Computed values

Calculations on LaY₂RhPd₂In₃ (space group Amm2) with r2SCAN yield a density of 8.042 g/cm³, a mean distance to the nearest neighbour of 2.875 Å, a lattice constant a of 3.982 Å, a lattice constant b of 13.20 Å, a lattice constant c of 7.677 Å and a mean distance from the In site to its 12 nearest neighbours of 3.172 Å.